Simulation summary

With r2SCAN meta-GGA, we obtain for the indium tin selenide In2SnSe (I-42d) a shear modulus (Hill average) of 17.25 GPa, a Young's modulus (Hill average) of 45.31 GPa, an elastic constant C11 of 53.17 GPa, an elastic constant C12 of 34.73 GPa, an elastic constant C13 of 32.65 GPa and an elastic constant C33 of 58.02 GPa.
With HSE06 hybrid DFT, we obtain for TiCu4Te3S (Cm) a density of 5.859 g/cm³, a mean distance to the nearest neighbour of 2.415 Å, a lattice constant a of 8.224 Å, a lattice constant b of 8.372 Å, a lattice constant c of 7.092 Å and a β of the conventional cell of 123.7 °.
Calculations on Zn3CdSe4 (Amm2) with r2SCAN meta-GGA yield a highest zone-centre vibration of the computed cell of 224.2 cm⁻¹ and an energy of mixing from CdSe and ZnSe in the P42/mnm structure of 15.47 meV/atom.
Calculations on Sc2AgZn (P4/mmm) with PET-MAD-S 1.6 (machine-learned potential) yield a bulk modulus of 77 GPa.